{"compound": "orthorhombic Pd6AsS", "space_group": "Pmc21, #26", "method": "HSEsol", "net magnetic moment [μB/atom]": 0.00}
{"compound": "monoclinic Ta4MnAg5Cs10Te20", "space_group": "C2/c, #15", "method": "hybrid DFT (HSE06)", "calculated band gap with spin-orbit coupling [eV]": 0.58}
{"compound": "WPd12", "space_group": "Im-3", "system": "(110) surface", "method": "RPBE", "adsorption energy of O by RPBE [eV]": 0.59, "adsorption energy of CO by RPBE [eV]": -1.48, "adsorption energy of O less that of CO by RPBE [eV]": 2.07}
{"compound": "tetragonal Nb5CrO6", "space_group": "P4/mmm, #123", "system": "(001) slab", "method": "RPBE", "adsorption energy of N by RPBE [eV]": -1.68}
{"compound": "CsU2Pt4", "space_group": "Immm", "method": "DFT (r2SCAN)", "net magnetic moment [μB/atom]": 0.00}
{"compound": "C15 Zn2Zr", "space_group": "Fd-3m, #227", "system": "(311) slab", "method": "DFT (r2SCAN)", "work function [eV]": 3.95}
{"compound": "rhombohedral ordered SnTe0.5Se1.5", "space_group": "R-3m, #166", "method": "hybrid DFT (HSE06)", "calculated band gap [eV]": 0.22}
{"compound": "Cu2MgMn2O6", "space_group": "C2/m", "method": "r²SCAN+U", "volume [Å³/atom]": 11.5}
{"compound": "antiperovskite ZnNi3C", "method": "DFT (r2SCAN)", "density [g/cm³]": 8.10, "energy above competing phases [meV/atom]": 108, "cohesive energy [eV/atom]": 4.65, "states at Fermi level [per eV per atom]": 0.89}
{"compound": "tetragonal TaTlK3O3F3", "space_group": "I4mm, #107", "method": "r²SCAN+rVV10", "calculated least direct gap [eV]": 3.79}
{"compound": "rhombohedral Hf3N4H2", "space_group": "R-3m, #166", "system": "reaction: release_H2", "method": "the RPA on a reaction (on r²SCAN's orbitals, with some energies from r²SCAN)", "remark": "from its rivals", "energy to give off H2 by the RPA [eV per molecule]": -0.10}
{"compound": "orthorhombic ZrP2", "space_group": "Pnma, #62", "method": "DFT (r2SCAN)", "bulk modulus [GPa]": 131}
{"compound": "Zr3Al2O", "space_group": "P4132", "method": "DFT (r2SCAN)", "shear modulus [GPa]": 92, "Young's modulus [GPa]": 227}
{"compound": "CsBe6Si9P15", "space_group": "Cm", "method": "r²SCAN+rVV10", "volume [Å³/atom]": 18.2}
{"compound": "ScC", "space_group": "Pnma", "system": "(010) surface", "method": "DFT (r2SCAN)", "work function [eV]": 3.71}
{"compound": "ThCo3", "space_group": "Cmcm", "system": "no spin", "method": "DFT (r2SCAN)", "calculated band gap [eV]": 0.00}